First-principles data

We ran r²SCAN on thiospinel Ti₂CuS₄ in No. 227 (+1% biaxial strain parallel to (001)) (remark: doubtful) and found that its density of states within about 0.4 eV of the Fermi level is 0.460 states/eV per atom. We ran rev-vdW-DF2 on Ga₂PBr in No. 156 and found that its density of states within about 0.4 eV of the Fermi level is 0.144 states/eV per atom. When Ru5Ni in P-3m1 is calculated with r²SCAN, the density of states within about 0.4 eV of the Fermi level is 0.934 states/eV per atom. We ran GGA-PBE on Ru8SiGe3 in P-6m2 (on the lattice of Co8SiGe3) (remark: doubtful: the average over energy may be far from the value at the Fermi level itself, and can even change the other way) and found that its density of states within about 0.4 eV of the Fermi level is 0.999 states/eV per atom. When WReTe4 in P21/m (at 6 GPa) is calculated with vdW-DF-cx, the density of states within about 0.4 eV of the Fermi level is 0.414 states/eV per atom. When PtNi₄CuAl₆ intermetallic in No. 6 (uniaxial strain ∥ [010]: +1.5%, transverse dimensions constant) is calculated with AM05, the density of states within about 0.4 eV of the Fermi level is 0.334 states/eV per atom. We ran GGA-PBE on Ti₄W₃IrSi₈ (titanium tungsten iridium silicide) in No. 6 and found that its density of states within about 0.4 eV of the Fermi level is 0.630 states/eV per atom. When ordered Ta₀.₅Nb₀.₅Al₅ in No. 149 (+0.75% biaxial strain parallel to (0001)) is calculated with r²SCAN (remark: doubtful), the density of states within about 0.4 eV of the Fermi level is 0.447 states/eV per atom. When GaIn₂P₃ (gallium indium phosphide) in No. 63 is calculated with GGA-PBEsol, the density of states within about 0.4 eV of the Fermi level is 0.405 states/eV per atom. When SbVSe4 in P63/mmc is calculated with PBE+D3(BJ), the density of states within about 0.4 eV of the Fermi level is 0.639 states/eV per atom, the spin polarisation near the Fermi level is 41.79 % and the largest spin moment on one atom is 1.146 μB. When BiNbTe4 in P21/m is calculated with r2SCAN+D3(BJ), the density of states within about 0.4 eV of the Fermi level is 0.627 states/eV per atom. When Co₃Ni₂Si₁₀ (cobalt nickel silicide) in No. 12 (uniaxially strained by +1.5% along [010]) is calculated with GGA-PBE, the density of states within about 0.4 eV of the Fermi level is 0.227 states/eV per atom, the energy relative to the unstrained cell is 1.790 meV/atom and the uniaxial stress, positive in tension is 3.030 GPa.